Computed values

Task: estimate the DFT-PBE result for tetragonal FeAu₂Ni (P4/mmm) (on the lattice of FePt2Ni).
Answer: average nearest-neighbor distance 2.669 Å and ⟨dNN⟩ (Au site, 12-fold coordination) 2.690 Å

Q: What does DFT-PBEsol give for orthorhombic HfZrW₂Mo₂ (Imm2) (+2.25% biaxial strain in the (001) plane, other dimensions held)?
A: The average nearest-neighbor distance is 2.840 Å, the distance from zirconium to the closest atom in its first coordination shell is 3.134 Å and the first-shell Zr bond distance (max.) is 3.322 Å.

Q: What does DFT-PBEsol give for monoclinic HfGe₂Si₃N₈ (Pm) (+1.6% biaxial strain in the (100) plane, other dimensions held)?
A: The average nearest-neighbor distance is 1.794 Å, the distance from hafnium to the closest atom in its first coordination shell is 1.968 Å and the first-shell Hf bond distance (max.) is 2.047 Å.

Q: What does PBE+D3(BJ) give for hexagonal VTaSe₄ (P6̄m2) (-3% biaxial strain in the (0001) plane, other dimensions held)?
A: The average nearest-neighbor distance is 2.517 Å, the distance from vanadium to the closest atom in its first coordination shell is 2.470 Å and the first-shell V bond distance (max.) is 2.470 Å.

Q: What does DFT-PBEsol give for CdZn3Te4 (P3m1) (+2.4% biaxial strain in the (0001) plane, other dimensions held)?
A: The average nearest-neighbor distance is 2.681 Å, the distance from zinc to the closest atom in its first coordination shell is 2.653 Å and the first-shell Zn bond distance (max.) is 2.704 Å.

Q: What does DFT-PBEsol give for cubic InBSH₄ (F4̄3m) (on the lattice of InBSF4)?
A: The average nearest-neighbor distance is 1.728 Å and the mean first-shell distance ⟨R⟩ for the H site is 1.246 Å.

Q: What does DFT-PBE give for monoclinic Mg₂GeSiN₄ (Pc) (+1.5% uniaxial strain along [001], other dimensions held)?
A: The average nearest-neighbor distance is 1.877 Å, the distance from germanium to the closest atom in its first coordination shell is 1.861 Å and the first-shell Ge bond distance (max.) is 1.887 Å.

Q: What does DFT-PBE give for trigonal YLuO₃ (P3m1) (+2% biaxial strain in the (11-20) plane, other dimensions held)?
A: The average nearest-neighbor distance is 2.266 Å, the distance from oxygen to the closest atom in its first coordination shell is 2.170 Å and the first-shell O bond distance (max.) is 2.665 Å.

Q: What does DFT-r2SCAN give for CoNiGe2 (Pmn21) (+6.75% shear strain between [001] and [010])?
A: The average nearest-neighbor distance is 2.311 Å, the distance from cobalt to the closest atom in its first coordination shell is 2.275 Å and the first-shell Co bond distance (max.) is 2.915 Å.

Q: What does DFT-PBEsol give for tetragonal Zn₂SSe (P4̄m2) (+3% biaxial strain in the (100) plane, other dimensions held)?
A: The average nearest-neighbor distance is 2.404 Å, the distance from zinc to the closest atom in its first coordination shell is 2.376 Å and the first-shell Zn bond distance (max.) is 2.480 Å.

Q: What does DFT-PBE give for trigonal La₅YO₉ (P3m1) (+1.5% biaxial strain in the (11-20) plane, other dimensions held)?
A: The average nearest-neighbor distance is 2.419 Å, the distance from yttrium to the closest atom in its first coordination shell is 2.246 Å and the first-shell Y bond distance (max.) is 2.325 Å.

Task: estimate the DFT-r2SCAN result for cubic disodium molybdate (Fd3̄m) (+2% biaxial strain in the (001) plane, other dimensions held).
Answer: average nearest-neighbor distance 1.951 Å, distance from molybdenum to the closest atom in its first coordination shell 1.777 Å and first-shell Mo bond distance (max.) 1.777 Å

Task: estimate the DFT-PBE result for cubic TaAg₃ (Pm3̄m) (+3% uniaxial strain along [111], other dimensions held).
Answer: average nearest-neighbor distance 2.944 Å, distance from silver to the closest atom in its first coordination shell 2.944 Å and first-shell Ag bond distance (max.) 3.003 Å

Q: What does DFT-PBEsol give for tetragonal Ce₂SbO₂ (I4/mmm) (on the lattice of Ce2BiO2)?
A: The average nearest-neighbor distance is 2.547 Å and the ⟨dNN⟩ (Sb site, 22-fold coordination) is 3.741 Å.

Task: estimate the DFT-PBEsol result for cubic dicobalt silicate (Fd3̄m) (+2.4% biaxial strain in the (110) plane, other dimensions held).
Answer: average nearest-neighbor distance 1.793 Å, distance from cobalt to the closest atom in its first coordination shell 2.093 Å and first-shell Co bond distance (max.) 2.131 Å

Task: estimate the DFT-r2SCAN result for cubic Ba₂ZrSnO₆ (Fm3̄m) (+1.2% shear strain between [001] and [110]).
Answer: average nearest-neighbor distance 2.246 Å, distance from barium to the closest atom in its first coordination shell 2.932 Å and first-shell Ba bond distance (max.) 2.960 Å

Task: estimate the DFT-PBEsol result for a sheet of MoSSe (+1.5% uniaxial strain in its plane, at right angles to a shortest lattice vector).
Answer: average nearest-neighbor distance 2.435 Å, z_max − z_min of the atomic positions 3.211 Å, distance from molybdenum to the closest atom in its first coordination shell 2.397 Å, first-shell Mo bond distance (max.) 2.522 Å and in-plane transverse strain -0.315 %

Task: estimate the DFT-PBEsol result for orthorhombic ZrSi₂O₆ (C222) (+2.4% biaxial strain in the (001) plane, other dimensions held).
Answer: average nearest-neighbor distance 1.677 Å, distance from oxygen to the closest atom in its first coordination shell 1.641 Å and first-shell O bond distance (max.) 1.641 Å

Task: estimate the DFT-PBEsol result for monoclinic TaSbO₅ (P2/m) (+2.4% biaxial strain in the (001) plane, other dimensions held).
Answer: average nearest-neighbor distance 1.970 Å, distance from antimony to the closest atom in its first coordination shell 1.951 Å and first-shell Sb bond distance (max.) 2.102 Å

Q: What does DFT-PBEsol give for a free-standing 2D crystal of In₆Se₅S (+2.4% biaxial strain in its plane)?
A: The average nearest-neighbor distance is 2.625 Å, the z_max − z_min of the atomic positions is 5.276 Å, the distance from sulfur to the closest atom in its first coordination shell is 2.552 Å and the first-shell S bond distance (max.) is 2.552 Å.

Q: What does DFT-PBEsol give for Y4MnFe3Si4 (P-4m2) (on the lattice of La4MnFe3Si4)?
A: The average nearest-neighbor distance is 2.552 Å and the mean first-shell distance ⟨R⟩ for the Y site is 2.988 Å.

Task: estimate the DFT-PBEsol result for trigonal GaScN₂ (P3m1) (on the lattice of GaAlN2).
Answer: average nearest-neighbor distance 1.901 Å and ⟨dNN⟩ (Sc site, 4-fold coordination) 1.958 Å

Task: estimate the DFT (LDA) result for cubic AlGa₃P₄ (P4̄3m) (on the lattice of AlIn3P4).
Answer: average nearest-neighbor distance 2.481 Å and ⟨dNN⟩ (Ga site, 4-fold coordination) 2.480 Å

Q: What does DFT-r2SCAN give for V₅B₂Si T2 phase (+1.6% biaxial strain in the (100) plane, other dimensions held)?
A: The average nearest-neighbor distance is 2.188 Å, the distance from silicon to the closest atom in its first coordination shell is 2.478 Å and the first-shell Si bond distance (max.) is 2.720 Å.